DFT results

r2SCAN+rVV10 predicts that a Sb atom (in ClSb; bonded to Cl, and to O of the surface) of the adsorbed product of the step O-SbCl2* + H → O-SbCl* + HCl (earlier: SbCl3 binds at O-H and loses Cl as HCl) on α-cristobalite SiO2(101) with 4.9 single silanols per nm² (coverage 0.61 per nm²) (remark: the product may have lower forms) has a Sb–Cl bond length of 2.41 Å, a r(Sb_ads–O_surf) of 1.94 Å and a Δz above the uppermost heavy atom of the adsorbate-free surface of 1.3 Å.